When the reaction Ru(chd)(CO)3 → C9H7O3Ru* + H* (by C-H scission; Ru(chd)(CO)3 = tricarbonyl(1,3-cyclohexadiene)ruthenium) at a full inhibitor layer of bis(dimethylamino)dimethylsilane (bound by SiMe2(NMe2)2 → SiC6H17N2* + ½ H2; 1.9 per nm²) on clean (0001) surface of ruthenium (1.57 nm² cell) is calculated with r2SCAN+rVV10 (remark: an unconfirmed saddle; the inhibitors move aside, over an unknown barrier), the length of the reacting C–H bond in the transition-state structure is 1.57 Å, the length of the reacting H–Ru bond in the transition-state structure is 2.76 Å and the length of the reacting C–Ru bond in the transition-state structure is 3.60 Å. When the reaction HfCp(NMe2)3 → C11H22HfN3* + H* (by C-H scission; HfCp(NMe2)3 = (cyclopentadienyl)tris(dimethylamido)hafnium) at a full inhibitor layer of methanethiol (bound by MeSH → CH3S* + ½ H2; 8.1 per nm²) on bare W(110) (1.48 nm² cell) is calculated with r2SCAN+rVV10, the length of the reacting C–H bond in the transition-state structure is 1.79 Å, the length of the reacting H–W bond in the transition-state structure is 1.94 Å and the length of the reacting C–W bond in the transition-state structure is 3.41 Å.